First-principles data

rhombohedral CrVTi3N5 (R3m), biaxial ε_∥ = +2%, (0001) plane by PBEsol => N(E) within ~0.2 eV of E_F 0.502 states/eV per atom, spin polarisation near the Fermi level -1.67 %, largest on-site spin moment 1.883 Bohr magnetons, E(ε) − E(0) 12.42 meV/atom, avg. in-plane stress (+ = tension) 10.80 GPa
orthorhombic HAlS2 (Pmn2_1) by r2SCAN+rVV10 (remark: doubtful: it includes the strain energy of another functional's geometry) => formation energy from the elements -0.90 eV atom⁻¹
orthorhombic ordered Ti2IrSi1.5Ge0.5 (Amm2) by LAK (remark: doubtful: it includes the strain energy of another functional's geometry) => formation energy from the elements -0.86 eV atom⁻¹
tetragonal AgPt6Fe (I4/mmm) by EAM (force field) => atomic volume 14.5 Å³ per atom
CsMg3ZnPAs2 (Pmm2), -0.5% biaxial strain in the (010) plane by G0W0+BSE => median photon energy of the optical transitions 4.378 eV
orthorhombic NiLaO3 (Imma) by MACE-MPA-0 (machine-learned potential) => total energy with respect to the R-3c structure 0.58 meV/atom
monoclinic ordered GaSe0.5S0.5 (P2_1/m) by MS-PBEl (remark: doubtful: it includes the strain energy of another functional's geometry) => formation energy from the elements -0.56 eV atom⁻¹
monoclinic ordered Zn0.375Hg0.625Se0.5Te0.5 (Cm), P1 configuration, 50% heteroatomic pairs by HSE06 (remark: doubtful: it includes the strain energy of another functional's geometry) => total energy with respect to the Cm configuration with 58% unlike-atom pairs 3.252 meV/atom
monoclinic C10H8N2 (P2_1/c) by HSE06+BSE => binding energy of the lowest zero-momentum exciton 1.398 eV, lowest bright exciton energy 2.826 eV, index of refraction at 589 nm (excitons included) 1.924
tetragonal Cu3AgRh2 (P4/mmm) by r2SCAN => bulk modulus B_0 172 GPa
TiIr5 (F-43m) by SevenNet-l3i5 (machine-learned potential) => formation energy from the elements 0.02 eV atom⁻¹
rhombohedral InMg2N (R-3m) by PET-OMat-S (machine-learned potential) => Hill shear modulus 30.20 GPa, Young's modulus (Voigt–Reuss–Hill average) 78.01 GPa, elastic tensor component C11 173.2 GPa, elastic tensor component C12 61.82 GPa, elastic tensor component C13 1.80 GPa, elastic tensor component C33 115.0 GPa